Simulation summary

When the Ca_Si defect in 3C-SiC (charge -1, 1 unpaired electron, no free-carrier scattering) is calculated with PBEsol (partly with r²SCAN force constants) + T-matrix and Boltzmann transport (remark: the same calculation in r2SCAN missed its lab check on dopants that give free carriers; the defect's scattering is probably a little low; leaves out scattering by the defect's spin or reorientation; may not be converged in the phonon mesh; rough, as it's largely extrapolated to long waves; from a small supercell, whose images affect the defect strongly; sensitive to a small gap between the defect's levels), the lattice thermal conductivity at 300 K for a defect concentration of 1 × 10²¹ cm⁻³ is 54.1 W m-1 K-1.